[Meep, on r2SCAN+U with the gap of HSE06] Co2 Cu3 O6 Rh1 [C2/m]: extinction ratio of the wire-grid polariser at a wavelength of 248 nm = 29.7 dB, 248 nm transmittance as a wire-grid polarizer = 40 %
[r2SCAN] Sr3In(BO3)3 [R-3]: volumetric mass density = 4.67 g/cm^3, formation energy ΔE_cp relative to the most competing phases = -17 meV/atom, E_coh = 6.11 eV per atom
[r2SCAN] Pb1 Pt1 Ti6 [Pm-3] (remark: the magnetic order is undecided): highest magnetic moment on any atom = 0.22 μ_B, J_s = 0.00 T, absolute DOS spin polarization at E_F = 0.00 %, ferromagnetic stabilization energy relative to the lowest competing magnetic order = -1 meV per magnetic atom
[r2SCAN] CrB-type vanadium monoboride: intrinsic resistivity at 300 K = 10 μΩ·cm; vs lab value: resistivity 35 μΩ cm (293 K)
[r2SCAN+U] CaCuO2 [P4/mmm], temperature: 300: four-phonon scattering fraction for heat-carrying modes at 300 K from the Boltzmann transport equation with r2SCAN+U = 14.9 %, phonon mean free path at 50% cumulative lattice thermal conductivity at 300 K (BTE, r2SCAN+U) = 9.4 nm, enhancement of lattice thermal conductivity by isotopic purification at 300 K (r2SCAN+U) = 1.4 %
[r2SCAN+rVV10] As1 O6 Sb3 (10-11) surface [R-3m]: surface energy σ = 0.2 J m⁻²
[r2SCAN+rVV10] HgTe [F-43m] (remark: only rough, in a semimetal): middle principal plasma frequency normalised by the highest = 1
[r2SCAN] Pt2 Si1 Sr1 (0001) surface [R-3m]: surface energy σ = 1.1 J m⁻²